Calculated properties

OFR2 predicts that trigonal CoIr2Si2 in P-3m1 has an average volume per atom of 13.1 Å3/atom.
LAK gives Nb6GeSb in Pm-3 (1 + 1 superlattice) a density of states within about 0.4 eV of the Fermi energy of 0.922 states/eV per atom.
LDA predicts that monoclinic Ag2ScAlO4 in P2/c (superlattice, 2/2 stacking) (remark: doubtful: it includes the strain energy of another functional's geometry) has a formation energy per atom of -2.35 eV per atom.
PBEsol gives K6OSeS in P-3m1 (2 + 2 superlattice) an elastic stiffness c33 of 37.08 GPa, an elastic stiffness c44 of 13.22 GPa, a median optical transition energy of 5.550 eV, a ν (Hill average) of 0.250, a speed of sound (longitudinal, polycrystalline) of 3.949 km s⁻¹ and a transverse acoustic velocity v_T in polycrystalline form of 2.279 km s⁻¹.
r²SCAN predicts that monoclinic HfZrCSi in Pm has an average volume per atom of 15.5 Å3/atom.
AM05 gives LaPt2Ga2 in P4/nmm a density of states within about 0.4 eV of the Fermi energy of 0.662 states/eV per atom.
r²SCAN gives hexagonal YAgSi in P63/mmc an a of 4.353 Å, a c lattice constant of 7.576 Å, a density of 6.007 g/cc, a mean nearest-neighbour distance of 2.724 Å and an average distance between Si and its 3 nearest neighbours of 2.513 Å.
PBEsol predicts that tetragonal Ga2SnBi2 in I4/mmm has an a of 3.813 Å, a c lattice constant of 17.56 Å, a density of 8.797 g/cc, a mean nearest-neighbour distance of 3.006 Å and an average distance between Ga and its 4 nearest neighbours of 2.696 Å.
LDA gives orthorhombic ZrVCN in Pmma a density of states within about 0.4 eV of the Fermi energy of 0.528 states/eV per atom.
PBEsol gives orthorhombic Co2CuSn in Amm2 an average volume per atom of 12.7 Å3/atom.
HSE06+D3(BJ) gives a nanosheet of Co2AsTe2 (bilayer, one layer rotated by 180°, Te directly above Te) a density of states within about 0.2 eV of the Fermi energy of 0.160 states/eV per atom.
TM gives tetragonal WMoRuRh in P4/mmm (superlattice, 4/4 stacking) (remark: doubtful: it includes the strain energy of another functional's geometry) a formation energy per atom of -0.05 eV per atom.
PBEsol gives CuIrAl4 in P4/mmm (1 + 1 superlattice) a density of states within about 0.4 eV of the Fermi energy of 0.417 states/eV per atom.
HSE06 gives hexagonal ordered Pd2Te0.5S0.5 in P-6m2 (superlattice, 1/1 stacking) a formation energy per atom of -0.26 eV per atom.
EAM (force field) predicts that orthorhombic Co4Pd in Immm has an average volume per atom of 12.0 Å3/atom.
r²SCAN predicts that Gd2NiZn3 in Pmm2 has a density of states within about 0.4 eV of the Fermi energy of 0.680 states/eV per atom, a spin polarization near the Fermi level of 8.50 % and a max. atomic spin moment m_s of 6.916 μ_B.
PBEsol predicts that tetragonal MnFeNi4GaSi in P4mm (superlattice, 2/2 stacking) has an average volume per atom of 11.2 Å3/atom.
r²SCAN gives PbFCl-type NdSeF a max. atomic spin moment m_s of 2.729 μ_B.
AM05 gives tetragonal Ag8InSbBi2 in P-4m2 (superlattice, 1/1 stacking) a density of states within about 0.4 eV of the Fermi energy of 0.351 states/eV per atom.
PET-OMat-S+D3(BJ) (machine-learned potential) predicts that tetragonal GeSeS in P-4m2 (superlattice, 2/2 stacking) has an incompressibility of 41 GPa.
HSE06 gives orthorhombic Cu2GeSTe2 in Imm2 a formation energy per atom of -0.21 eV per atom.
rSCAN gives orthorhombic SrLiCuO2 in Imma (superlattice, 1/1 stacking) an average electron effective mass of 0.90 m_0.
vdW-DF2 gives monoclinic ZrSnS2TeSe in Pm (superlattice, 1/1 stacking) a calculated bandgap of 0.00 eV.
HSE06 gives Mg2Hg4S4TeSe in Cm a hole effective mass m_h* harmonically averaged over directions of 0.290 m_0.